Computed values

1. ZrLaPO₆ in P312: HSE calculated band gap 4.71 eV
2. HgCs₂Cl in Cmcm: r2SCAN+SOC (remark: doubtful) DOS near EF (about ±0.2 eV) 0.431 states/eV per atom
3. BiYO₄ in I4₁/amd: r²SCAN εs 16.2
4. KCuO in Cmcm: HSE calculated band gap 2.61 eV
5. rhombohedral LaAlO3 in R-3c, +2.4% biaxial strain in the (10-10) plane, other dimensions held: r²SCAN ⟨dNN⟩ 2.050 Å, distance from aluminum to the closest atom in its first coordination shell 1.923 Å, first-shell Al bond distance (max.) 1.945 Å
6. KRb3BeP2 in R3m: GGA-PBEsol (remark: doubtful) εs 8.7
7. AlCa₂NO₂ in Cmc2₁: r2SCAN+D3(BJ) (remark: without LO-TO splitting) highest optical phonon frequency at Γ 832 cm⁻¹
8. Sn₂Au₂InAg in R3m: GGA-PBEsol formation energy from the elements -0.17 eV/atom